Computed values

Formula & Space group & Method & Mean energy of the F centre's absorption band by TDDFT [eV] & Photon energy of the lowest part of the F centre's band by TDDFT [eV] & Splitting of the F centre's band by TDDFT [eV] \\
\hline
CaCl4Rb2 & I4/mmm, #139 & TDDFT on the F centre (PBE0, in an embedded cluster) & 2.23 & 2.13 & 0.30 \\